First-principles data

Calculations on Ga substituted at the Hf position in non-crystalline Hf41Si11N48 (arithmetic mean over sites) with r2SCAN (remark: not checked against measurements; a learned potential made the glass; some hops differ from the host atom's; only 1 site gave a value; sites were chosen for an easy hop of the host's atom) yield an energy gained on bringing a Hf vacancy from far away to a neighbouring site of -0.07 eV and a vacancy-hop activation energy relative to Hf self-diffusion (migration barrier difference minus binding energy) of -0.82 eV.